DFT results

- V_N near the Si3N4/Al0.25Ga0.75N interface on the polar faces of Al0.25Ga0.75N, 1.2 Å into the amorphous Si3N4 from interface 1, the metal face, (0001), of Al0.25Ga0.75N against Si3N4, at a site bonded to 1 Ga + 2 Si: HSE06 (remark: one site in one model; this method missed its lab check) effective U for charge state +2 -0.63 eV, effective U for charge state +1 2.21 eV, effective U for charge state 0 0.22 eV
- H_i near the a-Al2O3/a-InGaZnO4 interface, amorphous InGaZnO4 layer, 0.5 Å away from interface 1, bonded to 1 oxygen when the charge is +1, and to 1 gallium and 1 zinc when it is -1: HISS (remark: one site in one model; the same calculation in HSE06 missed its lab check) effective U for charge state 0 -4.28 eV
- near-interface oxygen vacancy in a-Al2O3/a-SiO2, 1.7 Å from interface 1 in a-SiO2, coordinated by 2 Si: TASK (remark: one site in one model; not converged with the cell's size; the same calculation in HSE06 missed its lab check) effective U for charge state +1 -0.58 eV
- near-interface oxygen vacancy in a-SiO2/a-InGaZnO4, d = 0.8 Å from interface 1 into a-InGaZnO4, first shell 1 Ga / 1 In / 1 Si: r²SCAN (remark: one site in one model; a lower structure may be missing; the same calculation in HSE06 missed its lab check) effective U for charge state +1 -0.92 eV